{"compound": "monoclinic BeHF", "space_group": "C2/m", "method": "r²SCAN+rVV10", "calculated least direct gap [eV]": 6.11}
{"compound": "KMgI3", "space_group": "P63/mmc", "method": "hybrid DFT (HSE06)", "calculated least direct gap [eV]": 3.80}
{"compound": "SiHCl3", "space_group": "P63", "method": "hybrid DFT (HSE06)", "calculated least direct gap [eV]": 7.50}
{"compound": "Cs2NaGdCl6", "space_group": "Fm-3m", "method": "hybrid DFT (HSE06)", "calculated least direct gap [eV]": 6.32}
{"compound": "cubic Zr3Pt3Sb4", "space_group": "I-43d", "method": "hybrid DFT (HSE06)", "calculated least direct gap [eV]": 1.37}
{"compound": "Cs3MnBr5", "space_group": "I4/mcm", "method": "r²SCAN+U+rVV10", "calculated least direct gap [eV]": 4.26}
{"compound": "monoclinic TlBiI4", "space_group": "P2/c", "method": "hybrid DFT (HSE06)", "calculated least direct gap [eV]": 2.70}
{"compound": "CaTa2O6", "space_group": "Pmc21", "method": "DFT (r2SCAN)", "calculated least direct gap [eV]": 3.55}
{"compound": "orthorhombic AgAuS", "space_group": "Cmcm", "method": "HSEsol", "calculated least direct gap [eV]": 1.40, "density [g/cm³]": 8.70, "measured": "AgAuS (petrovskaite): density 9.44 g/cm³ (X-ray density)"}
{"compound": "orthorhombic Li2MnO2", "space_group": "Immm", "method": "DFT (PBE)", "calculated least direct gap [eV]": 0.94}
{"compound": "cubic CeAs", "space_group": "Fm-3m", "method": "r²SCAN+U", "calculated least direct gap [eV]": 0.11}
{"compound": "monoclinic PbBiO2F", "space_group": "P2_1/m", "method": "DFT (r2SCAN)", "calculated least direct gap [eV]": 2.81}
{"compound": "monoclinic Li2SO4·H2O", "space_group": "P2_1", "method": "hybrid DFT (HSE06)", "calculated least direct gap [eV]": 7.85}
{"compound": "Ag4ZrS4", "space_group": "P-43m", "method": "HSEsol", "calculated least direct gap [eV]": 2.49, "density [g/cm³]": 5.88, "energy above competing phases [meV/atom]": 241}
{"compound": "orthorhombic CsTl2F3", "space_group": "Cmcm", "method": "HSEsol", "calculated least direct gap [eV]": 4.34, "density [g/cm³]": 6.35, "energy above competing phases [meV/atom]": 72}
{"compound": "tetragonal AgInTe2", "space_group": "P-4m2", "method": "hybrid DFT (HSE06)", "calculated least direct gap [eV]": 0.70, "measured": "AgInTe2 (I-42d): smallest direct gap 1.12 eV (300 K, absorption)"}